Computed values

| Compound | Space group | Functional | Remark | Result |
|---|---|---|---|---|
| CuCo2O2S2 | Imma | PBE+U | doubtful | DOS near EF (about ±0.4 eV) 0.382 states/eV per atom |
| TiNb2Mo3Co7 | R3m | PW91 | - | DOS near EF (about ±0.4 eV) 1.244 states/eV per atom; spin polarization P close to the Fermi level -3.49 %; maximum local spin moment 0.839 Bohr magnetons |